Simulation summary

We ran B3LYP-D4/C-PCM with no outer waters on aqueous-phase [RuO2F2(OH)]− (trigonal bipyramidal, triplet) and found that its d_min(Ru–F) is 1.957 Å, its longest Ru–F bond length is 1.966 Å, its Ru–oxo bond length is 1.711 Å and its Ru–OH distance is 1.878 Å. We ran B3LYP-D4/C-PCM with no outer waters on [RuF2(OH)3(H2O)]²⁻(aq) (octahedral, S = 1/2) and found that its d_min(Ru–F) is 2.058 Å, its longest Ru–F bond length is 2.065 Å, its shortest ruthenium–hydroxide bond length is 1.996 Å, its longest Ru–O(hydroxide) bond length is 2.058 Å and its bond length R(Ru–OH₂) is 2.206 Å. When [RuF2(OH)4]²⁻(aq) (geometry: octahedral, multiplicity: 3) is calculated with B3LYP-D4/C-PCM with no outer waters, the d_min(Ru–F) is 1.982 Å, the longest Ru–F bond length is 2.032 Å, the shortest ruthenium–hydroxide bond length is 1.947 Å and the longest Ru–O(hydroxide) bond length is 1.995 Å. When aqueous [RuF3(OH)2(H2O)]²⁻ (octahedral, doublet) is calculated with B3LYP-D4/C-PCM with no outer waters, the d_min(Ru–F) is 2.049 Å, the longest Ru–F bond length is 2.060 Å, the Ru–OH distance is 1.994 Å and the bond length R(Ru–OH₂) is 2.161 Å.